A C atom (in C2H4O; bonded to 3 H and C) of reacted MeCHO (inserted into a surface Si-Si bond) on OH/H-terminated Si(100)-(2×1) (one of each per dimer, all OH on the same side of the dimer row) (surface coverage 0.85 nm⁻²) was studied in r2SCAN+rVV10 (remark: other products may be lower), where its C-H bond distance equals 1.09 Å, its C-C bond distance equals 1.52 Å and its height h above the top non-H atom of the adsorbate-free slab equals 1.3 Å.

Within r2SCAN+rVV10, a C atom (in C8H13HfO; bonded to H, 2 C and Hf; one of 4 alike) of the adsorbed product of the step O-H* + Hf(MeCp)2Me(OMe) → O-Hf(MeCp)Me(OMe)* + MeCpH on surface-hydroxylated m-HfO<sub>2</sub>(-111) (2.3 OH_t and 2.3 OH_br per nm²) (surface coverage 0.76 nm⁻²) (remark: the product may have lower forms) is found to have a C-H bond distance of 1.08 Å, a minimum C–C bond length of 1.41 Å, a largest bonded C–C distance of 1.42 Å, a C-Hf bond distance of 2.53 Å and a height h above the top non-H atom of the adsorbate-free slab of 2.9 Å.

A C atom (in a molecule with no bond to the surface; bonded to 3 H and C; one of 2 alike) of intact adsorbed SiMe3(NEt2) on amorphous SiO2 with 4.1 OH per nm² (coverage 0.69 per nm²) was studied in r2SCAN+rVV10 (remark: one small patch, and a learned potential made the glass; the surface is metastable, as it has a lower form; at best metastable, as a reacted form is lower), where its C-H bond distance equals 1.09 Å, its C-C bond distance equals 1.52 Å and its height h above the top non-H atom of the adsorbate-free slab equals 3.5 Å.

A C atom (bonded to H, O and C) of intact adsorbed MeCHO on non-crystalline Al<sub>2</sub>O<sub>3</sub> carrying 7.2 OH per nm² of surface (surface coverage 0.90 nm⁻²) was studied in r2SCAN+rVV10 (remark: one small patch, and a learned potential made the glass; the surface is metastable, as it has a lower form; at best metastable, as a reacted form is lower), where its C-H bond distance equals 1.10 Å, its C-O bond distance equals 1.23 Å, its C-C bond distance equals 1.47 Å and its height h above the top non-H atom of the adsorbate-free slab equals 0.7 Å.

Within r2SCAN+rVV10, a C atom (in C6H5CoO; bonded to H, 2 C and Co; one of 5 alike) of the adsorbed product of the step CoCp(CO)2 → Co(C5H5)(CO)* + CO* on clean (110) surface of molybdenum (surface coverage 0.89 nm⁻²) (remark: the product may have lower forms) is found to have a C-H bond distance of 1.08 Å, a C-C bond distance of 1.42 Å, a C-Co bond distance of 2.07 Å and a height h above the top non-H atom of the adsorbate-free slab of 3.9 Å.

Within r2SCAN+rVV10, a C atom (bonded to H, 2 C and Hf, and to Ru of the surface; one of 5 alike) of intact adsorbed HfCp2Me2 on bare Ru(0001) (coverage 0.99 per nm²) (remark: at best metastable, as a reacted form is lower) is found to have a C-H bond distance of 1.08 Å, a minimum C–C bond length of 1.45 Å, a largest bonded C–C distance of 1.48 Å, a C-Hf bond distance of 2.60 Å, a C–Ru bond length to the surface of 2.28 Å and a height h above the top non-H atom of the adsorbate-free slab of 2.2 Å.

Within r2SCAN+rVV10, a C atom (bonded to 2 H and C, and to Ga of the surface) of intact adsorbed C2H4 on clean a-InGaZnO<sub>4</sub> slab (surface coverage 0.86 nm⁻²) (remark: one small patch, and a learned potential made the glass; a bond of the surface opens) is found to have a C-H bond distance of 1.09 Å, a C-C bond distance of 1.53 Å, a C–Ga bond length to the surface of 1.95 Å and a height h above the top non-H atom of the adsorbate-free slab of 0.1 Å.